r2SCAN+rVV10 predicts that the etch step (*Si)SiF3 + HF(g) + H2O(g) → *SiH + H2O(g) + SiF4(g) (HF breaking the last Si-Si back bond, with H2O as the proton's relay; once the site has reacted with 2 HF) on Si(110), with one H on each top Si atom (1.25 nm² cell) (remark: its k-points omit Γ, so the gap may be too wide; may include the relief of strain in an etched pit) has a calculated gap of the thin slab with its surface states (after the step, with any gaseous product gone) of 2.12 eV.
HSE06-D3(BJ)//r2SCAN+rVV10 gives the etch step (*O)3Si(CH3) + H2O(g) → (*O)3Si(OH) + CH4(g) (H2O replacing CH3) on a-SiO2 (4.1 Si-CH3/nm²) (initial d(Si-O) = 1.61, 1.64, 1.66 Å and d(Si-C) = 1.84 Å at the reacting Si, 1.84 Å bond broken, cell area 1.45 nm²) (remark: one patch of a glass that a learned potential made; one site of one small amorphous model) a calculated gap of the thin slab with its surface states (before the step) of 6.96 eV, a highest occupied level of the slab (before the step, relative to vacuum) of -7.94 eV, a lowest unoccupied level of the slab (before the step, relative to vacuum) of -0.98 eV and a calculated gap of the thin slab with its surface states (at the transition state) of 6.55 eV.